Relaxed structures from a DFT study of the reaction Al(CH3)2* → Al(CH3)* + CH3* on Al/Rh-terminated RhAl(110) precovered with 8.9 C per nm²

They can include metastable forms and reference structures, such as a clean host or a free molecule. Learned potentials proposed many of the starting structures, and made any amorphous part.

A slab (Al32C9Rh32), relaxed in rev-vdW-DF2 with the first 32 atoms held:
73
Lattice="10.3569 0 0 -3.4523 9.7646 0 0 0 25" pbc="T T F"
Rh 0.863 1.221 6
Al 3.452 1.221 6
Rh 6.042 1.221 6
Al 8.631 1.221 6
Al 0 3.662 6
Rh 2.589 3.662 6
Al 5.178 3.662 6
Rh 7.768 3.662 6
Rh -0.863 6.103 6
Al 1.726 6.103 6
Rh 4.315 6.103 6
Al 6.905 6.103 6
Al -1.726 8.544 6
Rh 0.863 8.544 6
Al 3.452 8.544 6
Rh 6.042 8.544 6
Al 0 0 8.114
Rh 2.589 0 8.114
Al 5.178 0 8.114
Rh 7.768 0 8.114
Rh -0.863 2.441 8.114
Al 1.726 2.441 8.114
Rh 4.315 2.441 8.114
Al 6.905 2.441 8.114
Al -1.726 4.882 8.114
Rh 0.863 4.882 8.114
Al 3.452 4.882 8.114
Rh 6.042 4.882 8.114
Rh -2.589 7.324 8.114
Al 0 7.324 8.114
Rh 2.589 7.324 8.114
Al 5.179 7.324 8.114
Rh 0.879 1.21 10.097
Rh 6.001 1.288 10.134
Rh 2.559 3.698 10.126
Al -1.725 8.567 10.137
Al 1.717 6.13 10.242
Rh 4.332 6.143 10.188
Al 6.881 6.067 10.17
Rh 0.817 8.602 10.237
Al 8.621 1.219 10.288
Rh 7.668 3.613 10.284
Al -0.039 3.663 10.348
Al 5.059 3.669 10.283
Rh -0.858 6.083 10.262
Al 3.455 8.616 10.285
Rh 6.041 8.613 10.269
Al 3.431 1.261 10.366
C -0.348 2.088 11.636
C 6.738 2.359 11.768
C 1.93 4.28 11.974
C -2.618 8.778 11.989
Rh 2.522 7.402 12.271
Al 8.451 5.116 12.43
Rh 7.053 0.378 12.523
Rh 2.198 0.559 12.531
Rh 6 4.323 12.523
Rh 6.896 6.97 12.462
Al -0.966 7.687 12.496
Al 3.734 5.36 12.568
Al 9.919 0.346 12.675
Rh 3.326 2.953 12.662
Rh 0.617 5.509 12.776
Al 1.177 9.403 12.776
Rh 8.364 2.722 12.932
Al 0.836 2.807 13.087
C 0.846 7.436 13.284
C 3.803 1.269 13.532
C 5.543 6.049 13.453
Al 5.623 2.115 13.578
C -0.618 4.106 13.593
Al 4.561 7.775 13.581
C 4.971 9.643 13.799
